Calculated properties

When the (110) surface of CuMnSbO6 (space group P42nm) (ending in 3 O over Cu2Mn2Sb2O6) is calculated with r2SCAN+U, the E_CBM − E_SS (lowest unoccupied surface state) is 0.47 eV and the isotropic part of the surface stress tensor (positive for tension) is 2.2 N/m.
When the (001) PbK2O2 surface (space group P-1, triclinic) (top layer K, then Pb) is calculated with r²SCAN, the E_CBM − E_SS (lowest unoccupied surface state) is 0.51 eV and the isotropic part of the surface stress tensor (positive for tension) is 0.3 N/m.
When the (010) Al2Te2Se surface (space group Imm2, orthorhombic) (top layer AlTe, then Se) is calculated with r2SCAN+rVV10, the E_CBM − E_SS (lowest unoccupied surface state) is 0.12 eV and the isotropic part of the surface stress tensor (positive for tension) is 0.5 N/m.
When the (100) InMgBr3 surface (space group Pnma, orthorhombic) (top layer In, then Br, Br, Mg, In, Br, Br and Mg) is calculated with r2SCAN+rVV10, the E_CBM − E_SS (lowest unoccupied surface state) is 0.33 eV and the isotropic part of the surface stress tensor (positive for tension) is 0.2 N/m.
When the (001) PdP2 surface (space group C2/c, monoclinic) (top layer a half-occupied layer of Pd, then P) is calculated with r²SCAN, the E_CBM − E_SS (lowest unoccupied surface state) is 0.40 eV and the isotropic part of the surface stress tensor (positive for tension) is 1.0 N/m.
We ran r²SCAN on the (011) Cu3As2O8 surface (space group P-1, triclinic) (top layer Cu, then O) and found that its E_CBM − E_SS (lowest unoccupied surface state) is 0.62 eV and its isotropic part of the surface stress tensor (positive for tension) is -0.7 N/m.
When the (10-10) AlCa3Na3P4 surface (space group P63mc, hexagonal) (top layer Ca, then 2 Na) is calculated with r²SCAN, the E_CBM − E_SS (lowest unoccupied surface state) is 0.17 eV and the isotropic part of the surface stress tensor (positive for tension) is 0.0 N/m.
We ran r²SCAN on the (110) β-Cu2P2O7 surface (top layer O, then O and Cu) and found that its E_CBM − E_SS (lowest unoccupied surface state) is 0.63 eV and its isotropic part of the surface stress tensor (positive for tension) is 1.9 N/m.
When the (01-15) delafossite FeCuO2 surface (space group R-3m, rhombohedral) (top layer a half-occupied layer of Cu, then O) is calculated with r2SCAN+U, the E_CBM − E_SS (lowest unoccupied surface state) is 0.16 eV and the isotropic part of the surface stress tensor (positive for tension) is 1.0 N/m.
We ran r²SCAN on the (110) half-Heusler RhScTe surface (top layer RhScTe, then RhScTe) and found that its E_CBM − E_SS (lowest unoccupied surface state) is 0.49 eV and its isotropic part of the surface stress tensor (positive for tension) is 1.1 N/m.
We ran r2SCAN+rVV10 on the (100) sulvanite-type VCu3Te4 surface (top layer a half-occupied layer of Cu, then 2 Te) and found that its E_CBM − E_SS (lowest unoccupied surface state) is 0.15 eV and its isotropic part of the surface stress tensor (positive for tension) is 0.1 N/m.
We ran r2SCAN+U on the (01-12) CoBa2B6O12 surface (space group R-3, rhombohedral) (top layer O (out of BO), then Ba, B (out of BO) and O) and found that its E_CBM − E_SS (lowest unoccupied surface state) is 0.21 eV and its isotropic part of the surface stress tensor (positive for tension) is 1.2 N/m.
We ran r2SCAN+rVV10 on the (110) face of downeyite (SeO2) (top layer a half-occupied layer of O, then Se) and found that its E_CBM − E_SS (lowest unoccupied surface state) is 0.97 eV and its isotropic part of the surface stress tensor (positive for tension) is 0.5 N/m.
We ran r2SCAN+U on the (01-12) surface of Sr4NiO6 (space group R-3c) (ending in half a plane of Sr over O) and found that its E_CBM − E_SS (lowest unoccupied surface state) is 0.27 eV and its isotropic part of the surface stress tensor (positive for tension) is 1.2 N/m.
We ran r²SCAN on the (10-12) ScBiTeO6 surface (space group P-31c, trigonal) (top layer O, then O and O) and found that its E_CBM − E_SS (lowest unoccupied surface state) is 0.10 eV and its isotropic part of the surface stress tensor (positive for tension) is 0.3 N/m.
When the (100) PbC2O4·2H2O surface (space group Pnma, orthorhombic) (top layer 2 O, then 2 H) is calculated with r2SCAN+rVV10, the E_CBM − E_SS (lowest unoccupied surface state) is 0.10 eV and the isotropic part of the surface stress tensor (positive for tension) is 0.8 N/m.
We ran r²SCAN on the (11-20) AlBiO3 surface (space group R3m, rhombohedral) (top layer O, then BiAlO) and found that its E_CBM − E_SS (lowest unoccupied surface state) is 0.17 eV and its isotropic part of the surface stress tensor (positive for tension) is 0.0 N/m.
When the (11-1) La2Ca3Si4 surface (space group P21/c, monoclinic) (top layer a half-occupied layer of Ca, then La) is calculated with r²SCAN, the E_CBM − E_SS (lowest unoccupied surface state) is 0.11 eV and the isotropic part of the surface stress tensor (positive for tension) is 0.6 N/m.
We ran r2SCAN+U on the (11-1) alpha-MoNiO4 surface (top layer 2 O, then O) and found that its E_CBM − E_SS (lowest unoccupied surface state) is 0.55 eV and its isotropic part of the surface stress tensor (positive for tension) is 0.8 N/m.
When the (101) MnK2F4 surface (space group I4/mmm, tetragonal) (top layer a half-occupied layer of F, then K) is calculated with r2SCAN+U, the E_CBM − E_SS (lowest unoccupied surface state) is 0.33 eV and the isotropic part of the surface stress tensor (positive for tension) is -0.1 N/m.
We ran r2SCAN+U on the (01-12) surface of CoSn(BO3)2 (space group R-3) (ending in half a plane of O over half a plane of B2O2, half a plane of O and CoSn) and found that its E_CBM − E_SS (lowest unoccupied surface state) is 0.10 eV and its isotropic part of the surface stress tensor (positive for tension) is 1.3 N/m.
We ran r²SCAN on the (110) Ga2Ca3N4 surface (space group C2/c, monoclinic) (top layer Ca, then N) and found that its E_CBM − E_SS (lowest unoccupied surface state) is 1.01 eV and its isotropic part of the surface stress tensor (positive for tension) is 1.5 N/m.
When the (100) surface of Bi2Pt2O7 (space group Fd-3m) (ending in half a plane of Bi2Pt2 over O) is calculated with r²SCAN, the E_CBM − E_SS (lowest unoccupied surface state) is 0.36 eV and the isotropic part of the surface stress tensor (positive for tension) is -1.4 N/m.
When the (110) Fe2Mg3O7 surface (space group Cmc21, orthorhombic) (top layer O, then Mg and O) is calculated with r2SCAN+U, the E_CBM − E_SS (lowest unoccupied surface state) is 0.37 eV and the isotropic part of the surface stress tensor (positive for tension) is 3.2 N/m.
When the (101) CuLaOS surface (space group P4/nmm, tetragonal) (top layer La, then CuO) is calculated with r²SCAN, the E_CBM − E_SS (lowest unoccupied surface state) is 0.20 eV and the isotropic part of the surface stress tensor (positive for tension) is 0.6 N/m.
We ran r²SCAN on the (021) Pt2PdZnO6 surface (space group Cmmm, orthorhombic) (top layer 2 O, then O) and found that its E_CBM − E_SS (lowest unoccupied surface state) is 0.53 eV and its isotropic part of the surface stress tensor (positive for tension) is 2.0 N/m.
When the (21-30) 2H delafossite AlCuO2 surface (top layer CuO2, then 2 Al) is calculated with r²SCAN, the E_CBM − E_SS (lowest unoccupied surface state) is 0.20 eV and the isotropic part of the surface stress tensor (positive for tension) is 0.9 N/m.
We ran r²SCAN on the (111) surface of ZnTa2N4 (space group Fd-3m) (ending in half a plane of Ta over Zn) and found that its E_CBM − E_SS (lowest unoccupied surface state) is 0.34 eV and its isotropic part of the surface stress tensor (positive for tension) is -2.1 N/m.
We ran r2SCAN+U on the (001) CoTm2BaO5 surface (space group Pnma, orthorhombic) (top layer Co, then 2 O) (remark: 4f levels left out) and found that its E_CBM − E_SS (lowest unoccupied surface state) is 0.74 eV and its isotropic part of the surface stress tensor (positive for tension) is 0.1 N/m.
When the (100) surface of CaLu2O4 (space group Pnma) (ending in Ca over O) is calculated with r²SCAN, the E_CBM − E_SS (lowest unoccupied surface state) is 0.90 eV and the isotropic part of the surface stress tensor (positive for tension) is -0.7 N/m.
We ran r²SCAN on the (110) Ca4PNSe surface (space group Cmcm, orthorhombic) (top layer a half-occupied layer of Ca, then Ca) and found that its E_CBM − E_SS (lowest unoccupied surface state) is 0.29 eV and its isotropic part of the surface stress tensor (positive for tension) is 0.6 N/m.
When the (001) WMnSr2O6 surface (space group P21/c, monoclinic) (top layer a half-occupied layer of Sr, then O) is calculated with r2SCAN+U, the E_CBM − E_SS (lowest unoccupied surface state) is 0.17 eV and the isotropic part of the surface stress tensor (positive for tension) is 0.9 N/m.